[ωB97M-V//r2SCAN+rVV10] a-Si3N4 with 4.3 NH2/nm² and 4.3 NH/nm², reaction N-H* + Ru(EtCp)(dmpd) → N-Ru(EtCp)* + Hdmpd (Ru(EtCp)(dmpd) = (2,4-dimethylpentadienyl)(ethylcyclopentadienyl)ruthenium) at a full inhibitor layer of acetic acid (bound by AcOH + NH2* → C2H3O2* + NH3; 4.3 per nm²), 1.16 nm² cell (remark: not checked against measurements; its edge-sharing tetrahedra may be unusually reactive; one patch of a glass that a learned potential made; the slab has a lower form): E(adsorbed products) − E(separated reactants) = 0.36 eV, ΔEr for non-interacting reactants going to non-interacting products = 1.51 eV
[PBEsol on HSE06 geometries] alpha-quartz silicon(IV) oxide, O_{i}–P_{Si} center, charge 0, spin 1/2, about C2 symmetry, nucleus: P with 5 O at 1.57 to 1.65 Å, part of the defect, 1.57 Å from the atom with the most spin (remark: the isotropic part lacks core polarization; in a test radical the isotropic part was over 25% off the all-electron value): A_iso(³¹P) = -104 MHz, ³¹P anisotropic hyperfine coupling constant b (A∥ = a + 2b) = -2.29 MHz